Simulation summary

tantalum arsenide TaAs [I4_1md, no. 109], Bi-for-As substitution, on 1 of 18 sublattice sites; SCAN+rVV10 (remark: doubtful: it includes the strain energy of another functional's geometry); substitution energy E_sub: 2.92 eV
intermetallic SrPdAuGa2 [Cmme, no. 67], neutral Pd antisite on the Ga site (4-fold site), supercell size: 30 atoms, reference: pure elements; DFT (r2SCAN) (remark: doubtful); ΔEf: 0.11 eV
Ga2Al5P7 [R3m], Si substituting for P (site 5 of 7), 1 in 21; DFT (r2SCAN); substitution energy E_sub: 3.00 eV
fluorite-type Sn2Pt (110), 11.4-Å-thick slab; MACE-MPA-0 (machine-learned potential); surface energy per unit area: 0.61 J m-2
intermetallic CaPdCd [Pnma, no. 62]; PET-OMat-S (machine-learned potential); mean atomic volume: 23.0 Å3/atom
Y2C electride (11-20), 8.9-Å-thick slab; DFT-LDA; surface energy per unit area: 1.48 J m-2
intermetallic CoFe [P-3m1, no. 164]; DFT (PBEsol); electronic density of states near the Fermi level (within about 0.4 eV): 0.815 states/eV per atom; spin polarization ratio near the Fermi energy: -50.83 %; maximum spin magnetic moment on a single atom: 2.722 μ_B; vs experiment: Fe0.5Co0.5 (alloy): ordered moment 2.9 μB (for Fe, neutron diffraction)
Al3TbB4O12 [R32, no. 155]; DFT (PBEsol); lattice parameter a: 9.316 angstrom; unit-cell parameter c: 7.221 angstrom; vs experiment: a = 9.297, c = 7.254 Å (huntite)
intermetallic YSc2Ni3 [P4/mmm, no. 123]; PET-OMat-S (machine-learned potential); mean atomic volume: 16.9 Å3/atom
intermetallic LaFeSn3 [I4mm, no. 107]; DFT-LDA; electronic density of states near the Fermi level (within about 0.4 eV): 0.622 states/eV per atom
MoSSe [Pnnm, no. 58], atomically thin sheet, 1-layer-thick film; DFT-LDA; E_vac − E_VBM: 5.83 eV
intermetallic Y2Fe3Al [P6_3/mmc, no. 194]; r²SCAN+rVV10; E_f: -0.09 eV/atom
CsHPtF6 [C2, no. 5]; HISS; calculated widest gap in the density of states around EF: 5.630 eV; calculated HOMO-LUMO gap: 5.630 eV
ZrCu2TeS2 [C2/m, no. 12]; DFT (r2SCAN); Cu2ZrTe3–Cu2ZrS3 mixing energy (C2/m endmembers as reference): 32.53 meV per atom
NiAs-type MgTe [P6_3/mmc, no. 194]; MACE-MPA-0 (machine-learned potential); bulk modulus K: 48 GPa
Ge2STe [P21/m], (100) surface, 11.5 Å film; HSEsol+SOC (remark: doubtful: the cells may differ in a second way, such as a distortion that only some of them made, so their differences needn't come from the stated change); calculated band gap Eg: 1.34 eV